Computed values

reaction Ru(EtCp)* → Ru* + (EtCp)* on Ru(0001); rev-vdW-DF2 (remark: DFT didn't follow the whole path); Ru-C distance in the transition state (breaking bond): 2.73 Å; magnitude of the transition state's imaginary frequency (rigid slab): 58 cm-1; net Bader charge on the adsorbate in the transition state: -0.43 e; zero-point correction to the forward barrier: -0.10 eV